Calculated properties

At the RPBE//rev-vdW-DF2 level, Al(Me-amd) adsorbed on Al-terminated θ-CuAl2(001) precovered with 8.2 N per nm² (1.46 nm² cell, Me-amd: N,N'-dimethylacetamidinate) (remark: the same calculation in rev-vdW-DF2 missed its lab check on clean surfaces; the surface itself rearranges; the search may have missed a lower arrangement of the layer; may include a further rebuilding of the surface) shows a ΔE_form (ref. Al(s), CH4(g), NH3(g), H2(g)) of 4.08 eV.